Simulation summary

compound & case & functional & remark & single-point removal energy of neutral Cl with no geometry optimization [eV] \\
\hline
hydroxylated monoclinic HfO2(-111), with 2.3 terminal OH and 2.3 bridging OH per nm², then modified (added HCl: 0.8 per nm²) & recoil ejection of Cl from the surface, kick along the outward normal to the Cl atom, which has 1 Cl-Hf bond to the surface and is outermost, 1.31 nm² cell at 0 K & r2SCAN+rVV10 on r2SCAN geometries & not checked against measurements & 5.60 \\